Computed values

When the gas-phase dissociative electron attachment e⁻ + BH(NEtMe) → B(NEtMe) + H⁻ is calculated with PBE0-D3(BJ)//ωB97X-D3(BJ) (remark: not checked against measurements), the thermochemical threshold energy at 0 K is 2.54 eV.